Simulation summary

Crystal & Symmetry & Functional & Volume per atom [Å3/atom] \\
\hline
rhombohedral Dy2FeCo3 & No. 166 & r2SCAN meta-GGA & 15.4 \\